formula  space group  case  method  remark  result
ZnInGaO4  #160  Na_In center, orientationally averaged, ordered configuration, -2 charge state, without scattering by free carriers  r2SCAN + T-matrix and Boltzmann transport  this method missed its lab check on dopants that give free carriers; the defect's scattering is probably a little low; the change in the bonds probably reaches beyond the atoms calculated; the real, disordered material conducts heat much less well  lattice thermal conductivity at room temperature for a defect concentration of 1 × 10¹⁷ cm⁻³ 24.8 W m⁻¹ K⁻¹; κ_lat(300 K) at a defect concentration of 1×10¹⁸ cm⁻³ 24.7 W m⁻¹ K⁻¹; κph (T = 300 K, n_def = 1 × 10¹⁹ cm⁻³) 24.3 W m⁻¹ K⁻¹; lattice thermal conductivity at room temperature for a defect concentration of 1 × 10²⁰ cm⁻³ 21.1 W m⁻¹ K⁻¹; κL at room temperature with 1 × 10²¹ defects/cm³ 12.1 W m⁻¹ K⁻¹
the gas-phase ion-pair formation e⁻ + RuH2Cl2 → RuH2Cl⁺ (rearranged) + Cl⁻ + e⁻  -  -  CCSD(T)//ωB97X-D3(BJ)  not checked against measurements; a ground state's spin is unsure  thermochemical threshold Eth(0 K) 8.45 eV
α-cristobalite SiO2(101) surface with 4.9 single silanol groups per nm²  -  C atom (bonded to 2 H, N and C) of intact adsorbed AlH3(NEtMe2), adsorbed at an areal density of 0.61/nm²  PBEsol ΔSCF on r2SCAN+rVV10 geometries  its lab check passed, but had no case like this  C 1s BE (vs. E_vac of the adsorbate-free surface, one-point calibration to experiment) 291.63 eV
C11b MoSi2(110) / 1 atomic plane of rock-salt TiN(001) / C11b MoSi2(110) junction  -  layers given from bottom to top, coincidence supercell of 6:12:6 surface cells, strain ≤ 2.5%, close-packed directions rotated by 3° then 3° from one crystal to the next  r²SCAN  this method missed its lab check; an idealized interface; a layer is distorted or partly rebuilt  adhesion work between TiN and the top MoSi2 1.82 J m-2